At the RPBE//r2SCAN+rVV10 level, the reaction O(surface) + F2(g) → 2 F(surface) + 1/2 O2(g) on rearranged form of fluorinated monoclinic ZrO2(-111), with F, after replacing 3.0 O per nm² by 2 F each (1.33 nm² cell) (remark: not checked against measurements; a rebuilt layer, which a real surface needn't reach) shows a mean energy change of the reaction on going from zero to this coverage of -3.99 eV.